Calculated properties

crystal; symmetry; method; result
TiBr3 (titanium(III) bromide); #2; r2SCAN+U+rVV10; "average atomic basin volume of titanium from Bader analysis 10.3 Å3; average atomic basin volume of bromine from Bader analysis 34.7 Å3"
C8H8BF2LiN2O4; #11; r2SCAN+rVV10; "average atomic basin volume of lithium from Bader analysis 3.2 Å3; average atomic basin volume of boron from Bader analysis 1.1 Å3; average atomic basin volume of carbon from Bader analysis 8.0 Å3; average atomic basin volume of oxygen from Bader analysis 15.8 Å3; average atomic basin volume of nitrogen from Bader analysis 22.0 Å3; average atomic basin volume of hydrogen from Bader analysis 6.1 Å3"
ErMoO4Br; P-1; DFT (r2SCAN); "average atomic basin volume of erbium from Bader analysis 13.2 Å3; average atomic basin volume of molybdenum from Bader analysis 10.6 Å3; average atomic basin volume of oxygen from Bader analysis 15.7 Å3; average atomic basin volume of bromine from Bader analysis 34.9 Å3"
Ni7GeSi2; #139; DFT (r2SCAN); "average atomic basin volume of nickel from Bader analysis 11.8 Å3; average atomic basin volume of germanium from Bader analysis 12.9 Å3; average atomic basin volume of silicon from Bader analysis 10.6 Å3"
In2Rh3Mg; #164; DFT (r2SCAN); "average atomic basin volume of magnesium from Bader analysis 5.3 Å3; average atomic basin volume of rhodium from Bader analysis 19.8 Å3; average atomic basin volume of indium from Bader analysis 15.3 Å3"
CrK3S3; #12; r2SCAN+rVV10; "average atomic basin volume of potassium from Bader analysis 22.3 Å3; average atomic basin volume of chromium from Bader analysis 12.1 Å3; average atomic basin volume of sulfur from Bader analysis 37.9 Å3"
Zn5PdTi4; #123; DFT (r2SCAN); "average atomic basin volume of titanium from Bader analysis 12.1 Å3; average atomic basin volume of palladium from Bader analysis 17.4 Å3; average atomic basin volume of zinc from Bader analysis 17.0 Å3"
RuZn2La3Sr3O12; #8; DFT (r2SCAN); "average atomic basin volume of strontium from Bader analysis 16.7 Å3; average atomic basin volume of lanthanum from Bader analysis 18.3 Å3; average atomic basin volume of zinc from Bader analysis 8.0 Å3; average atomic basin volume of ruthenium from Bader analysis 9.4 Å3; average atomic basin volume of oxygen from Bader analysis 13.5 Å3"